Simulation summary

triclinic Sc6Ge2PS3 in P-1, no. 2, I_{S} defect (site 2 of 2), substitution level 1/9; HSE06 (remark: doubtful: it includes the strain energy of another functional's geometry); substitution energy: 3.0 eV
(110) triclinic CaNbO4 surface in P-1, no. 2, 11.2 Å thick film; HSE06; calculated band gap: 4.6 eV
(010) monoclinic BaWN3 surface in C2/m, no. 12, 3.9 Å thick film; r2SCAN+D3(BJ)+SOC; calculated band gap: 1.1 eV
Cs4Rb4TeSe3 in I4mm; SevenNet-0 (machine-learned potential); transverse speed of sound in a polycrystal: 1.194 km/s; elastic Debye temperature: 108.1 K
CdSnZn2Te4 in I-4, In substituting for Cd, 1 in 4; HSE06 (remark: doubtful); net spin moment of the cell: 0.500 μB; largest spin moment on one atom: 0.131 μB
rhombohedral strontium hexafluorotitanate (SrTiF6) in R-3m, no. 166, (11-20) surface plane, 7.2 Å thick film; HSE06; calculated band gap: 7.1 eV
orthorhombic ordered In0.375Ga0.625P0.875As0.125 in Pmm2, no. 25, Zn_{Ga} defect (site 4 of 5), substitution level 1/10; MACE-MPA-0 (machine-learned potential); substitution energy: 0.3 eV
monoclinic Y2Lu2As2SbBi in P2/m, no. 10; PET-OMat-S (machine-learned potential); bulk modulus: 66 GPa
monoclinic ZrSeTe in C2/m, no. 12, freestanding sheet, 1L nanosheet; TM; work function: 5.0 eV
tetragonal CeNi2P2 in I4/mmm, no. 139, V_{Ce}^0 defect, 25-atom supercell; PBEsol (remark: doubtful: the average over energy may be far from the value at the Fermi level itself, and can even change the other way); density of states within about 0.4 eV of the Fermi level: 1.289 states/eV per atom
(11-20) rhombohedral CaScBi2 surface in R-3m, no. 166, 12.7 Å thick film; PBEsol; surface energy: 0.7 J/m²
orthorhombic cesium tribromide (CsBr3) in Pnma, no. 62, (010) surface plane, 13.1 Å thick film; HISS; ionization potential: 7.4 eV
Mg2CdHgSe4 in Cm; PBEsol; shear modulus (Hill average): 14.70 GPa; Young's modulus (Hill average): 40.12 GPa; highest zone-centre vibration of the computed cell: 288.5 cm⁻¹; energy of mixing from MgCdSe2 and MgHgSe2 in the Cm structure: 0.490 meV/atom; Poisson's ratio (Hill average): 0.365; longitudinal speed of sound in a polycrystal: 3.660 km/s
hexagonal HfZrCSb in P6_3mc, no. 186, Sb_{i}^0 defect, 32-atom supercell; r2SCAN; largest shift of a host atom: 0.960 Å
Ca2Pd6Ge3 in P-62m; PBEsol; lowest optical phonon at the zone centre (negative if imaginary): 84.68 cm⁻¹
B1 yttrium monotelluride; PET-MAD-S 1.6 (machine-learned potential); shear modulus (Hill average): 16.85 GPa; Young's modulus (Hill average): 46.30 GPa; elastic constant C11: 147.7 GPa; elastic constant C12: 17.99 GPa; elastic constant C44: 3.51 GPa; Poisson's ratio (Hill average): 0.374